Formula, Symmetry, Method, Remark, Result
SnIn2ZnSb4, "I-42m, no. 121", GGA-PBEsol, -, minimum optical phonon frequency ω_min at the Γ point (imaginary modes negative) 39.50 cm⁻¹; orientation-averaged phonon thermal conductivity at room temperature 9.663 W/(m·K); in-plane (⊥ c) lattice thermal conductivity at room temperature 9.695 W/(m·K); κph ∥ c at room temperature 9.600 W/(m·K); lattice thermal conductivity (κxx + κyy + κzz)/3 at room temperature with one isotope per element 9.762 W/(m·K)
Cu2SiS2Te, "Imm2, no. 44", r²SCAN, doubtful, ε(0) 11
Al4Ir5Ge, "P4/mmm, no. 123", r²SCAN, -, calculated Eg 0.0 eV
Mo2Ta, "Cmcm, no. 63", GGA-PBEsol, -, longitudinal wave speed cL in a polycrystal 5.593 km/s; polycrystalline transverse sound velocity 2.915 km/s; Debye temperature ΘD from the average sound velocity 385.3 K